Within ωB97M-V/SMD//B3LYP-D4, the aqueous-phase Si–O bond-breaking reaction between H₃PO₄ and Si(OH)₃-OH (cluster-continuum, 1 added explicit waters, etchant at 1 M, addition–elimination via an adduct) (remark: this method missed its lab check) is found to have an electronic energy ΔE of the product complex referenced to the free reactants of -56.6 kJ/mol.

Within ωB97M-V/SMD//B3LYP-D4, the aqueous cleavage of the Si-Si bond of Si(OH)3-Si(GeH3)3 (a cluster model of SiGe) by F⁻ (3 further explicit waters, etchant at 1 mol/L, associative path) (remark: this method missed its lab check) is found to have an electronic energy ΔE of the product complex referenced to the free reactants of -142.2 kJ/mol.